{"formula": "ordered LaRh₂Ge₁.₅Si₀.₅", "sg": "P4̄m2, #115", "xc": "DFT-r2SCAN", "permittivity at 633 nm (ε1)": -1.7, "permittivity at 633 nm (ε2)": 13}
{"formula": "Y₆P₅Te", "sg": "C2/m, #12", "xc": "DFT-r2SCAN", "elastic constant (C44) [GPa]": 73.2, "elastic constant (C55) [GPa]": 73.4, "elastic constant (C66) [GPa]": 60.5, "elastic constant (C15) [GPa]": -17.6, "elastic constant (C25) [GPa]": 19.3, "elastic constant (C35) [GPa]": 0.4}
{"formula": "AgAuZn", "sg": "Cm, #8", "xc": "DFT-r2SCAN", "permittivity at 633 nm (ε1)": -16, "permittivity at 633 nm (ε2)": 5.7}
{"formula": "LaCu6", "sg": "Pnma", "xc": "DFT-r2SCAN", "mean Bader basin volume (La) [Å³]": 19.9, "mean Bader basin volume (Cu) [Å³]": 14.1}
{"formula": "NaGaOSe", "sg": "Pmc2₁, #26", "xc": "r²SCAN shifted to the HSE06 gap", "refractive index at long wavelengths": 1.99, "electronic permittivity": 3.96, "refractive index at 589 nm": 2.07, "birefringence at long wavelengths": 0.260, "birefringence at 589 nm": 0.319, "Abbe number": 17}
{"formula": "SrSiTeO6", "sg": "P312", "xc": "DFT-r2SCAN", "field gradient Vzz (Sr) [×10²¹ V/m²]": -7.25, "field gradient's asymmetry (Sr)": 0.00, "quadrupole coupling size (Sr) [MHz]": 53.5, "highest NQR line (Sr) [MHz]": 8.92, "field gradient Vzz (Si) [×10²¹ V/m²]": 0.146, "field gradient's asymmetry (Si)": 0.00}
{"formula": "Ba₃Pd₂Ag₄", "sg": "C2/m, #12", "xc": "DFT-r2SCAN", "formation energy [eV per atom]": -0.38}
{"formula": "ScRuSn₂", "sg": "I4/mmm, #139", "xc": "DFT-r2SCAN", "reflectance (450 nm) [%]": 59, "reflectance (550 nm) [%]": 60, "reflectance (633 nm) [%]": 60, "reflectance (650 nm) [%]": 60}
{"formula": "Li₂MnBr₆", "sg": "P3̄1m, #162", "xc": "r²SCAN+U+rVV10", "magnetisation [T]": 0.15}
{"formula": "Sr(N₃)₂", "sg": "Fddd, #70", "xc": "GW (G0W0@r²SCAN)", "calculated band gap [eV]": 6.95}
{"formula": "YVSeS₃", "sg": "P1̄, #2", "xc": "r²SCAN+rVV10", "volume [Å³ per atom]": 25.2}
{"formula": "C₆H₉AsO₆", "sg": "R3c, #161", "xc": "r²SCAN + SOC", "valence spin splitting [meV]": 0.00, "conduction spin splitting [meV]": 0.00}